First-principles data

MACE-MPA-0 (machine-learned potential) gives Hf3Cu2 (space group I4/mmm) (at 4 GPa) a volume of 17.5 Å³ per atom.
evGW0@r2SCAN gives Cd5HgS5Se (space group #156) a computed smallest valence-to-conduction band gap at the same k-point of 1.050 eV.
DFT (r2SCAN) predicts that Ta2W2MoN5 (space group #156) has a volume of 10.4 Å³ per atom.
N12 gives ordered ScZn0.75Cd0.25Sn (space group #44) a mean density of states in a window of roughly ±0.4 eV centred on E_F of 0.445 states/eV per atom.
DFT (r2SCAN) predicts that ordered Ga0.25Al0.625In0.125N (space group #6) has a hole effective mass (harmonic mean over directions) of 0.740 m₀, a maximum zone-centre vibrational frequency of the computational cell of 758.5 1/cm and a ΔE_mix vs. Pmn21 GaAl3N4 and Pmn21 GaIn3N4 of 24.69 meV per atom.
Measurements on LiTaO3 (3m, R3c) find a density of 7.45 g/cm³ (single crystal). hybrid DFT (HSE06) predicts that LiTaO3 (space group #65) has a D_calc of 6.123 g/cc, an average nearest-neighbor distance of 1.962 Å, a unit cell dimension a of 5.641 Å, a unit cell dimension b of 11.59 Å, a cell parameter along the c axis of 3.912 Å and a mean bond length between the Li site and its 12 nearest neighbours of 2.781 Å.
r2SCAN+D3(BJ)-ATM gives FrNa3I4 (space group #65) a computed smallest valence-to-conduction band gap at the same k-point of 3.829 eV.
hybrid DFT (HSE06) gives B2Al5As4Sb3 (space group #160) a volume of 22.6 Å³ per atom.
hybrid DFT (HSE06) gives Mg2ZnO3 (space group I4/mmm) a computed VBM–CBM gap of 4.25 eV.
vdW-DF3-opt1 predicts that Ba2ScAuO6 (space group #225) has a volume of 13.7 Å³ per atom.
HSE06+D3 predicts that C2H6Zn (space group P21/c) (at 2 GPa) has a relative change in volume ΔV/V_0 of -15.11 %.
DFT (r2SCAN) predicts that BiSbV2O8 (space group P2) (+1.5% biaxial strain in the (100) plane) (remark: without LO-TO splitting) has a highest Γ-point phonon frequency of 902 1/cm.
r2SCAN+rVV10 gives PdNiF6 (space group #148) ([0001], [11-20] shear strain component = +2.25%) a maximum local spin moment of 1.700 μ_B, an elastic strain energy of 1.099 meV per atom and a shear stress of 1.385 GPa.
DFT (PBEsol) gives ordered NaMgP0.5Sb0.5 (space group #99) a heat of formation of -0.54 eV per atom.
PET-OMAD-S (machine-learned potential) gives BaCdO2 (space group #166) a G_Hill of 20.66 GPa, an aggregate Young's modulus Y (VRH) of 57.78 GPa, an elastic constant C11 of 126.4 GPa, an elastic constant C12 of 91.98 GPa, an elastic constant C13 of 66.37 GPa and an elastic constant C33 of 149.4 GPa.
DFT (PBEsol) gives MgSnSe2 (space group #166) a lowest ω_opt(Γ) (< 0 if imaginary) of 70.09 1/cm, a Tr(κ_L)/3 at 300 K of 1.903 W/mK, a κ_L perpendicular to c at 300 K of 1.755 W/mK, a lattice thermal conductivity parallel to c (300 K) of 2.199 W/mK and an orientation-averaged phonon thermal conductivity at 300 K for isotopically pure material of 1.922 W/mK.
HISS gives Ca2Li2SeTeF2 (space group #99) (remark: without LO-TO splitting) a highest Γ-point phonon frequency of 442 1/cm.
hybrid DFT (HSE06) predicts that Ti3Sn (space group #221) (remark: doubtful) has an average Fermi velocity of 2.222 10⁵ m/s.
DFT (r2SCAN) gives SrAg2Au (space group R3m) a D_calc of 8.441 g/cc, an average nearest-neighbor distance of 2.876 Å, a unit cell dimension a of 4.698 Å, a cell parameter along the c axis of 15.45 Å and a mean bond length between the Au site and its 10 nearest neighbours of 3.054 Å.
rev-vdW-DF2 predicts that Nb5TiCN5 (space group #156) has a mean density of states in a window of roughly ±0.4 eV centred on E_F of 0.419 states/eV per atom.
DFT (r2SCAN) gives BeCN2 (space group I-4m2) (+1.5% biaxial strain in the (001) plane) a unit cell dimension a of 3.016 Å, a cell parameter along the c axis of 8.542 Å, a D_calc of 2.096 g/cc, an average nearest-neighbor distance of 1.359 Å, a minimum first-shell distance around N of 1.224 Å and a longest N bond length in the first coordination shell of 1.224 Å.
hybrid DFT (HSE06) predicts that LaInF6 (space group #225) ((001) biaxial strain, ε = -1%) has a volume of 21.0 Å³ per atom.
DFT (PBEsol) predicts that TlInBr3 (space group R3) has a bulk modulus K of 17 GPa.
LDA (VWN) predicts that NbMoS3Se (space group #156) (uniaxial [11-20] strain of +1.5%) has a mean density of states in a window of roughly ±0.2 eV centred on E_F of 0.490 states/eV per atom.